crystal	space group	method	remark	lattice constant a [Å]
Tl3TeO3F3	#146	DFT-r2SCAN	doubtful: two programs disagree under PBEsol	6.145